BaTl2S4 in Cccm by r2SCAN => hole conductivity effective mass (directional harmonic mean) 0.766 m0
monoclinic aluminum vanadate in C2/m, No. 12 by PBEsol (remark: doubtful) => hole conductivity effective mass (directional harmonic mean) 3.159 m0
monoclinic Pb4S2SeTe in Cm, No. 8 by LDA (remark: doubtful: the gap is so narrow that the bands may be inverted) => hole conductivity effective mass (directional harmonic mean) 0.106 m0
hexagonal CsRbS in P63/mmc, No. 194 by r2SCAN (remark: doubtful) => hole conductivity effective mass (directional harmonic mean) 0.831 m0
orthorhombic Al2As5B2Ga in Imm2, No. 44 by PBEsol (remark: doubtful: the gap is so narrow that the bands may be inverted) => hole conductivity effective mass (directional harmonic mean) 0.227 m0
rhombohedral BiI6InK2 in R3, No. 146 by MVS => hole conductivity effective mass (directional harmonic mean) 0.267 m0
monoclinic Al2Ga2NP3 in C2, No. 5 by r2SCAN => hole conductivity effective mass (directional harmonic mean) 0.352 m0
orthorhombic I2LiTl in Cmcm, No. 63 by LDA => hole conductivity effective mass (directional harmonic mean) 0.446 m0
rhombohedral As2CaS4 in R-3m, No. 166 by PBEsol+D3 => hole conductivity effective mass (directional harmonic mean) 0.416 m0
cubic Cl6Cs2GeMg in Fm-3m, No. 225 by PBEsol => hole conductivity effective mass (directional harmonic mean) 1.297 m0, arithmetic mean of the Voigt and Reuss shear moduli 18.23 GPa, VRH-averaged elastic modulus E 46.26 GPa, elastic tensor component C11 64.09 GPa, elastic tensor component C12 17.99 GPa
MnCd3Se4 in P-42m by PBEsol (remark: doubtful) => hole conductivity effective mass (directional harmonic mean) 0.318 m0
tetragonal Br2Cs2F4Te in I4/mmm, No. 139 by HSE06 (remark: doubtful) => hole conductivity effective mass (directional harmonic mean) 1.180 m0